Calculations on an extra Co atom in amorphous Zn2SiO4 (mean over cells' lowest sites) with PBEsol on r2SCAN geometries (remark: not checked against measurements; a learned potential made the glass; charge or spin leaves the guest in some cells; inside a band) yield an acceptor level (0/-1) above E_v of 2.81 eV.